α-MoCl3, isolated sheet, thickness 1 layer by rev-vdW-DF2 => E_vac − E_CBM 5.05 eV
CdHfO3(11-20) slab (space group R3c, #161), 8.3 Å slab by PBE => E_vac − E_CBM 4.00 eV
GaInO3(0001) slab (space group R-3, #148), 4.7 Å slab by PBEsol => E_vac − E_CBM 3.96 eV
rhombohedral Bi2Se3 (space group R-3m, #166), isolated sheet, 2-layer-thick film by rev-vdW-DF2 => E_vac − E_CBM 5.31 eV
Cd2HgCl6, neutral Cd vacancy in a sheet, 27-atom cell by HSE06@PBE => E_vac − E_CBM 7.92 eV
3R-MoSSe (space group R3m, #160), isolated sheet, 4-layer-thick film by PBE+D3(BJ) (remark: doubtful) => E_vac − E_CBM 3.60 eV
Bi2SSeTe (space group R3m, #160), isolated sheet, 3-layer-thick film by PBEsol+D3(BJ) (remark: doubtful) => E_vac − E_CBM 4.53 eV
MgHgSeTe(11-20) slab (space group R3m, #160), 4.4 Å slab by PBE => E_vac − E_CBM 3.35 eV
CdSiCS(11-20) slab (space group P3m1, #156), 10.0 Å slab by PBEsol => E_vac − E_CBM 3.99 eV
tetragonal ZrO2(100) slab, 3.6 Å slab by r2SCAN+rVV10 => E_vac − E_CBM 2.41 eV [observed: ZrO2 (phase not stated): electron affinity 2.07 eV]
GaAl4Sb5 (space group Imm2), (100) surface, 8.7 Å film by TPSS => E_vac − E_CBM 4.03 eV
Au2O3(010) slab (space group Fdd2, #43), 12.8 Å slab by LDA => E_vac − E_CBM 6.69 eV